DFT results

DFT-PBEsol predicts that Cl in fcc Cu: grain-boundary diffusion, Σ9 (114)[1-10] symmetric tilt (remark: the same calculation in r2SCAN missed its lab check) has an energy barrier for migration along [1-10] of the pair formed by Cl on a Cu site and a Cu vacancy of 0.79 eV, an energy barrier for migration along [22-1] of the pair formed by Cl on a Cu site and a Cu vacancy of 1.15 eV and a Cl interstitial/interstitialcy migration energy, [1-10] direction of 0.74 eV.